Simulation summary

compound & space group & case & theory & result \\
\hline
tetragonal Ba$_2$AuAg$_3$Sn$_4$ & P-4m2 & - & DFT (r2SCAN) & lattice constant a 4.836 angstrom; cell parameter along the c axis 11.45 angstrom \\
tetragonal MgY$_2$Ag$_5$ & I4/mmm & lanthanum incorporated on the yttrium sublattice, 1 in 8 & DFT (PBEsol) & lattice constant a 4.917 angstrom; cell parameter along the c axis 13.46 angstrom; mean dopant–neighbour distance over the 14 closest atoms 3.299 angstrom; relative change in volume per atom 1.018 % \\
rhombohedral CaZnSbH & R3m & tin incorporated on the antimony sublattice, 25% Sn & DFT (r2SCAN) & lattice constant a 4.283 angstrom; cell parameter along the c axis 16.05 angstrom; mean dopant–neighbour distance over the 3 closest atoms 2.639 angstrom; relative change in volume per atom -0.354 % \\
monoclinic Ag$_2$SnSbTe$_4$ & P2/m & - & DFT (r2SCAN) & lattice constant a 7.406 angstrom; b 4.305 angstrom; cell parameter along the c axis 7.469 angstrom \\
Ag2CdSiS4 & Pmn21 & Ta substituting for Cd, 1 in 4 & DFT (r2SCAN) & lattice constant a 7.559 angstrom; b 7.105 angstrom; cell parameter along the c axis 6.515 angstrom; mean dopant–neighbour distance over the 4 closest atoms 2.378 angstrom; relative change in volume per atom -1.712 % \\
rhombohedral Ca$_2$NiCu & R3m & - & DFT (r2SCAN) & lattice constant a 4.065 angstrom; cell parameter along the c axis 21.58 angstrom; calculated density 3.266 g/cm³; mean NN distance 2.663 angstrom; minimum nearest-neighbour distance 2.347 angstrom \\
cubic MgHg$_3$S$_4$ & P-43m & indium incorporated on the magnesium sublattice, 1 in 4 & DFT (r2SCAN) & lattice constant a 5.894 angstrom; mean dopant–neighbour distance over the 4 closest atoms 2.507 angstrom; relative change in volume per atom 1.807 % \\
Nb2Cr3Co & R-3m & - & DFT (r2SCAN) & lattice constant a 4.750 angstrom; cell parameter along the c axis 12.33 angstrom \\
In2NP & P3m1 & - & DFT (r2SCAN) & lattice constant a 3.852 angstrom; cell parameter along the c axis 12.65 angstrom \\
tetragonal Ca$_6$Sn$_2$NF & I4/mmm & antimony incorporated on the tin sublattice, 1 in 6 & DFT (r2SCAN) & lattice constant a 6.902 angstrom; cell parameter along the c axis 9.791 angstrom; mean dopant–neighbour distance over the 12 closest atoms 3.482 angstrom; relative change in volume per atom -0.312 % \\
tetragonal Ti$_3$TaIn$_2$ & P4/mmm & vanadium incorporated on the tantalum sublattice, 1 in 4 & DFT (r2SCAN) & lattice constant a 3.287 angstrom; cell parameter along the c axis 10.17 angstrom; mean dopant–neighbour distance over the 8 closest atoms 2.705 angstrom; relative change in volume per atom -1.065 % \\
Zr2Fe3Ge & P63/mmc & Si substituting for Ge, 1 in 6 & DFT (r2SCAN) & lattice constant a 5.011 angstrom; cell parameter along the c axis 8.289 angstrom; mean dopant–neighbour distance over the 6 closest atoms 2.521 angstrom; relative change in volume per atom -0.529 % \\
SrRuO3 & I4/mcm & - & DFT (r2SCAN) & lattice constant a 5.520 angstrom; cell parameter along the c axis 7.961 angstrom \\
cubic Cr$_{23}$C$_6$ & Fm-3m & vanadium incorporated on the chromium sublattice (12-fold site), 1 in 23 & DFT (r2SCAN) & lattice constant a 10.50 angstrom; mean dopant–neighbour distance over the 12 closest atoms 2.558 angstrom; relative change in volume per atom 0.447 % \\
orthorhombic BaNb$_4$O$_6$ & Cmmm & tantalum incorporated on the niobium sublattice (5-fold site), 1 in 12 & DFT (r2SCAN) & lattice constant a 5.924 angstrom; b 5.926 angstrom; cell parameter along the c axis 8.218 angstrom; mean dopant–neighbour distance over the 5 closest atoms 2.069 angstrom; relative change in volume per atom -0.091 % \\
tetragonal Mg$_2$PdBi & P4/mmm & - & DFT (r2SCAN) & lattice constant a 3.324 angstrom; cell parameter along the c axis 7.592 angstrom \\